DFT results

Compound  Case  Theory  Ti-N bond distance to the departing ligand in the reactant complex [Å]  Total Wiberg-Mayer bond order to the leaving ligand  Relaxed force constant of the bond that breaks [N/m]  net Bader charge on the leaving group in the reactant [e]  Bond snapping energy (electronic, unrelaxed fragments) [kJ mol⁻¹]
gas-phase reaction TiCl3(NC4H8) → TiCl3 + NC4H8  NC4H8: pyrrolidino  PBE0-D3(BJ)  1.820  1.24  395  -0.29  328